Computed values

| crystal | space group | case | functional | remark | result |
|---|---|---|---|---|---|
| amorphous oxide of In and Zn in the atomic ratio 1:1 | - | O atom (bonded to 2 In and 2 Zn; 2.96 Å from the defect) at an O vacancy with one H 2.0 Å away (charge -1; as H on metal; the missing O was bonded to 3 In and 1 Zn; the metals nearest to the vacant site are Zn at 1.5 Å, In at 2.0 Å, In at 2.3 Å, In at 2.8 Å and In at 3.0 Å) | LAK on r2SCAN geometries | such values missed their lab check; a learned potential made the glass; it may ionize in a larger cell; metals trap two of the electrons, and in HSE06 such forms are almost never as stable as charge +1 | C_Q(¹⁷O) 1.37 MHz |
| hexagonal GaN | - | Ir substituting for Ga, charge -1, spin 3/2, about C3v symmetry, nucleus: N with 3 Ga at 1.90 to 1.91 Å and 1 Ir at 2.14 Å, 2.14 Å from the atom with the most spin, mean of 3 alike | r2SCAN on HSE06 geometries | - | ¹⁴N NQCC 0.11 MHz; Voronoi atomic spin population ρ 0.180 electrons |
| β-Si3N4 | - | Si-Si pair (Si_N–Si_N), charge -2, on the N site with 3 Si at 1.73 to 1.74 Å, atom: N with 3 Si at 1.71 to 1.77 Å, 2.9 Å from the defect | HSE06 ΔSCF on r2SCAN geometries | such values missed their lab check | N 1s XPS chemical shift vs. the equivalent site in the defect-free crystal -1.86 eV; N 1s core-level binding energy shift relative to the average over N sites in the perfect crystal -1.76 eV |
| diamond (C) | - | Ba at a substitutional site, charge state +2, 2 unpaired electrons | r2SCAN | - | Ba displacement from the ideal lattice site 0.02 Å |
| tetragonal NbAl3 | No. 139 | interstitial He, p(He) = 1 bar, compound formation neglected | PBEsol on rescaled r2SCAN geometries | not checked against measurements | log₁₀ c_eq (dissolved He atoms per host atom, T = 100 °C) -56.0; log₁₀ c_eq (dissolved He atoms per host atom, T = 400 °C) -34.0; log₁₀ c_eq (dissolved He atoms per host atom, T = 800 °C) -23.8 |
| the reaction Al(CH3)Cl2* → Al(CH3)Cl* + Cl* on Al/Ru-terminated RuAl(110) | - | - | RPBE//rev-vdW-DF2 | - | E_TS − E_IS, with the adsorbed reactant as initial state 0.24 eV; TS energy vs. gas-phase reactant -0.83 eV |
| *SiH2Cl → *SiHCl + *H on the Si/Ti-terminated Ti5Si3(0001) facet | - | - | harmonic transition-state theory on RPBE//rev-vdW-DF2 | the program warned about an electronic state | log10(k_f/s⁻¹) at 200 °C 7.8; log10(k_f/s⁻¹) at 300 °C 8.7; log10(k_f/s⁻¹) at 400 °C 9.4; log10 of the site-normalized backward rate constant in s⁻¹ at unit coverages, 300 °C 2.2 |
| amorphous InGaZnO_x (In/Ga/Zn molar ratio 3/2/1) | - | O atom (bonded to 3 In and 1 Ga; 3.81 Å from the defect) at an O vacancy holding one H (charge +1; as H on metal; the missing O was bonded to 3 In; nearest metals In at 2.0 Å, In at 2.5 Å, In at 3.2 Å, In at 3.3 Å and Ga at 3.5 Å) | LAK on r2SCAN geometries | such values missed their lab check; a learned potential made the glass; the sign means little, as η is near 1 | C_Q(¹⁷O) -2.14 MHz |
| Ca-doped tetragonal (P42/nmc) ZrO2 with Ca on 6.25% of cation sites and compensating vacancies on 3.12% of O sites | - | epitaxially strained to the (001) plane of the polar phase at 0% biaxial strain, in its own lowest-energy orientation, single Zr30Ca2O62 SQS | PBEsol | the same calculation in r2SCAN+rVV10 missed its lab check; the tetragonal cell is distorted, and is tetragonal only on average | mean static relative permittivity at constant strain 33.5; static dielectric constant ε_33 along the film normal (fixed strain, 4-fold axis along the normal) 30.8; lowest principal static κ at fixed strain 28.7; intermediate principal component of the static permittivity tensor (clamped) 32.1; largest principal static ε_r at constant strain 39.7 |
| amorphous oxide of In and Ga in the atomic ratio 3:1 | - | In atom (bonded to 5 O and 1 H; to 6 O without the defect; 2.36 Å from the defect) at an O vacancy with one H 3.6 Å away (charge -1; as H on metal; the missing O was bonded to 3 In and 1 Ga; the metals nearest to the vacant site are Ga at 1.3 Å, In at 1.7 Å, In at 2.6 Å, In at 2.6 Å and In at 3.7 Å) | HSE06 on r2SCAN geometries | such values missed their lab check, which had only other elements; a learned potential made the glass; metals trap two of the electrons, and in HSE06 such forms are almost never as stable as charge +1 | QCC C_Q for In-115 176 MHz |
| P vacancy-F complex in the near-interface region of Al2O3 on In-terminated (001) InP | - | 2.0 Å below interface 1 on the InP side, top Al2O3/cation-terminated InP(001) interface | HSE06 | one site in one model; includes a wider rearrangement of the stack; its depth differs with its charge; not checked against measurements | dissociation energy to interstitial F 9.1 Å inside the InP, Fermi level at the middle of the InP band gap 1.78 eV; binding energy (positive if bound) relative to interstitial F 9.1 Å into the InP, Fermi level at the CBM of InP 1.60 eV |
| cubic Mo3Si | No. 223 | vacancy-mediated migration of Hf, substitutional on the Mo site, paired with a Mo vacancy, chemical potentials limited by the elemental phases or spontaneous vacancy formation, competing compounds neglected | r2SCAN | this method missed its lab check; diffusion in real samples may be far faster | activation energy of diffusion with equilibrium vacancies, Mo-rich 5.40 eV; activation energy of diffusion with equilibrium vacancies, Si-rich 4.96 eV |
| amorphous InGaZnO_x (In/Ga/Zn molar ratio 3/1/1) | - | O atom (bonded to 2 In and 1 Ga at 1.84 to 2.19 Å), pristine structure from quench run 8 | r2SCAN | such values missed their lab check; a learned potential made the glass | C_Q(¹⁷O) 4.62 MHz; electric-field-gradient (EFG) asymmetry η 0.54 |
| Ga7AlAs8 | F-43m | Hf on Al's site, an ordered alloy | DD-RSH-CAM | spin-orbit coupling matters here, and is left out; less sure for a partly filled d or f shell; this method missed its lab check | donor level (+1/0) above E_v 1.37 eV; donor level (+1/0) below E_c 0.33 eV |
| rhombohedral ZnInGaO4 | No. 160 | Mn substituting for Zn, ordered host, defect charge +1, spin moment 4 μ_B per defect, carrier scattering of phonons omitted, defect density 1E20/cm³, direction-averaged | r2SCAN + T-matrix and Boltzmann transport | this method missed its lab check on dopants that give free carriers; the defect's scattering is probably a little low; leaves out scattering by the defect's spin or reorientation; the real, disordered material conducts heat much less well | k_L (T = 300 K, boundary scattering length 20 nm) 5.29 W/(m·K); k_L (T = 300 K, boundary scattering length 100 nm) 9.23 W/(m·K); k_L (T = 300 K, boundary scattering length 1000 nm) 15.5 W/(m·K) |
| Co substituting for Si at the coincidence interface of tetragonal WSi2(110) with Ti-terminated TiN(111) | - | one solute atom per 0.71 nm², matched at 4:9 surface cells, rotated by 0.2°, TiN strained by 1.2% and 0.4% | r2SCAN | not checked against measurements; an idealized interface, with no sites tried inside the TiN; may not be fully relaxed; the conductor would break within itself first | bulk-to-free-surface segregation energy of a substitutional solute, bulk WSi2 to WSi2 fracture surface (negative ⇒ segregation favoured) -1.43 eV |
| amorphous InGaZnO_x (In/Ga/Zn molar ratio 1/4/1) | - | Ga atom (with a share of the trapped electrons; neighbours O at 1.96, 2.05, 2.05 and 2.16 Å; nearest metal Ga at 2.88 Å; 1.78 Å from the defect) at an O vacancy (charge 0; the missing O was bonded to 1 In and 2 Ga; nearest metals Ga at 1.8 Å, In at 1.8 Å, Ga at 2.6 Å, Ga at 3.3 Å and Ga at 3.3 Å) | LAK ΔSCF on r2SCAN geometries | not checked against measurements; a learned potential made the glass | gallium 2p core-level binding energy minus its mean value in the film without defects -0.36 eV |
| a-SiO2 surface at a coverage of 4.1 F nm⁻² | - | etch step (*O)SiF3 + NF3(g) → *ONF2 + SiF4(g) (NF3 breaking the last Si-O back bond; once the site has reacted with 1 HF), at the Si atom initially coordinated to three F at 1.56, 1.57 and 1.57 Å and one O at 1.61 Å, breaking the 1.61 Å bond, 1.45 nm² supercell | HSE06-D3(BJ)//r2SCAN+rVV10 | one edge is a state of the slab's back; one patch of a glass that a learned potential made; one site of one small amorphous model; the surface is metastable, as it has a lower form | lowest unoccupied energy level of the slab relative to vacuum after the reaction step and removal of any gaseous product -2.31 eV |
| wurtzite ZnO | - | Ag-S pair (Ag_Zn–S_O), charge 0, nearly C3v symmetry, local vibrational mode: the 3rd highest of 3, in a phonon gap | r2SCAN | - | fraction of the mode's kinetic energy localized on the defect's S atom 0.73; maximum kinetic energy distribution (KED) fraction among the 3 zinc atoms 2.26 Å from the defect's sulfur 0.13; 2nd largest fractional contribution to the mode kinetic energy among the 3 Zn neighbours 2.26 Å away from the S of the defect 0.05; mode KE fraction on one Zn at 2.26 Å from defect S (3rd highest of 3 values) 0.04; angle of the mode eigenvector to the crystallographic c axis at the defect's sulfur atom 83 ° |
| reaction RhCp(CO)2* → RhCp(CO)* + CO* on Rh(111) precovered with 5.7 CO per nm² | - | cell cross-section 1.57 nm^2 | optB88-vdW//rev-vdW-DF2 | the same calculation in rev-vdW-DF2 missed its lab check on clean surfaces' barriers | E_TS − E_IS, with the adsorbed reactant as initial state 0.02 eV; TS energy vs. gas-phase reactant -3.45 eV |
| tetragonal IrO2 | No. 136 | vacancy-mediated migration of Os, Ir-site substitutional–vacancy pair, vacancy also on the Ir site | optB86b-vdW on r2SCAN geometries | not checked against measurements | binding energy of the solute–vacancy pair (positive values mean binding) 0.42 eV |
| Cr solute at the Σ5(310)[001] STGB in fcc Cu | - | one impurity atom per 0.81 nm² | PBEsol | only its sign in r2SCAN was checked against measurements | solute-induced change in the work of separation per solute atom in the Rice-Wang model, lowest-energy site on either fracture surface (negative = embrittling) 0.61 eV |
| cubic MgO | No. 225 | Ga-H pair (Ga_Mg–H_i), charge -1, spin 1/2, about C3v symmetry, nucleus: O with 5 Mg at 1.94 to 2.24 Å and 1 H at 2.08 Å, 2.29 Å from the atom with the most spin, mean of 3 alike | r2SCAN on HSE06 geometries | this charge is never the stable one; in a test radical the isotropic part was over 25% off the all-electron value | Fermi contact hyperfine coupling a_iso of ¹⁷O -15.2 MHz; axial component of the ¹⁷O hyperfine tensor, (A∥ − A_iso)/2 -5.08 MHz |
| uncovered In0.5Ga0.5As (110) crystal face | - | etch step CH3F(g) → CH3 (on 1 As) + F (on 1 Ga) (CH3F breaking its C-F bond), supercell cross-section 1.46 nm² | r2SCAN+rVV10 | the alloy is an ordered stand-in | scissile F–C bond length in the transition structure 1.81 Å; lower bound on the magnitude of the TS imaginary frequency 484 cm-1 |
| cubic Y2O3 | No. 206 | Ca-Ca pair (Ca_Y–Ca_Y), charge -1, spin 1/2, on the Y site with 6 O at a mean 2.28 Å and the Y site with 6 O at a mean 2.28 Å, about C1 symmetry, nucleus: Ca with 6 O at 2.24 to 2.63 Å, part of the defect, 2.63 Å from the atom with the most spin | r2SCAN on HSE06 geometries | this charge is never the stable one | ⁴³Ca quadrupolar coupling constant C_Q -2.08 MHz; Voronoi atomic spin population ρ 0.000 electrons |
| H3O⁺-assisted B–O bond scission by aqueous H3PO4 in the B(OH)F–OSi(OH)3 cluster model of borosilicate glass | - | explicit solvation by 3 extra waters, 1 molar etchant in preassociated form, associative channel | LC-ωPBE-D3(BJ)/SMD//B3LYP-D4 | this method missed its lab check | ΔG of the reactant complex vs. separated reactants (25 °C) 23.3 kJ mol⁻¹; ΔG‡(TS1) vs. separated reactants (B–O formation, 25 °C) 43.1 kJ mol⁻¹; Gibbs energy of the addition intermediate at 25 °C measured from the isolated reactants 17.0 kJ mol⁻¹; relative Gibbs energy of TS2 (B-O cleavage and H transfer, 25 °C, separated reactants = 0) 54.7 kJ mol⁻¹; G(product complex) − G(separated reactants) at 25 °C 32.3 kJ mol⁻¹ |
| non-crystalline SiOₓ of composition x = 1.75 (Si40O70 cell) | - | reaction Si-Si + H2 → Si-H + H-Si of one molecule with one Si-Si bond, at one 2.33 Å bond picked for a low transition state and as typical, with the attacked Si bonded to 3 O and 1 Si, and the leaving Si to 2 O and 2 Si at angles of 103°, 113° and 114° to the bond | r2SCAN on r2SCAN+rVV10 geometries | not checked against measurements; the glass is a bond-switching model | ΔE(free molecule + empty glass → pre-reaction complex) -0.01 eV |
| loss of one F atom from adsorbed SiFI₂ to the surface, forming SiI₂* and F*, on Si-terminated Mo₅Si₃(110) | - | - | rev-vdW-DF2 | this method missed its lab check | E_TS − E_IS, with the adsorbed reactant as initial state 0.78 eV |
| amorphous oxide of Ga and Zn in the atomic ratio 1:1 | - | Ga atom (bonded to 4 O; 3.87 Å from the defect) at an O vacancy holding two H (charge 0; as two H on metals; the missing O was bonded to 2 Ga and 1 Zn; nearest metals Ga at 1.8 Å, Zn at 2.0 Å, Zn at 3.0 Å, Zn at 3.1 Å and Ga at 3.2 Å) | r2SCAN | not checked against measurements; a learned potential made the glass; includes a lasting rearrangement of the glass; with the core hole its sign may differ | ΔE_B(Ga 1s, initial state) with respect to the pristine-film Ga average 0.11 eV; initial-state ΔBE(Ga 1s) vs. the same atom without the defect 0.00 eV |
| interstitially incorporated H close to where the SiO2 film meets the 4H-SiC(11-20) substrate | - | within amorphous SiO2, 4.3 Å off interface 1, attached to 1 O in charge state q = +1, to 1 Si in charge state q = -1 | HSE06 | one site in one model; its rebonding leaves an atom further out short of a bond; the H stays a proton, with its electrons on the stack's own atoms; this method missed its lab check | isotropic part of the 29Si hyperfine tensor at the atom with the largest spin, charge state 0 -891.6 MHz |
| vtms adsorbed on Al/Cu-terminated θ-CuAl2(101) | - | vtms: vinyltrimethylsilane, SiC5H12 | rev-vdW-DF2 | - | ΔZPE_ads -0.02 eV; adsorbate net charge from Bader charge analysis -1.28 e; adsorption-induced work function shift Δφ for a surface area of 1.41 nm² per adsorbate -0.25 eV; top harmonic vibrational frequency of the adsorbed species 3017 cm-1 |
| Ta4N5 | I4/m | Ir on Ta's site | PBEsol on r2SCAN geometries | not checked against measurements | Ir impurity formation energy, referenced to bulk Ir and bulk Ta 5.93 eV |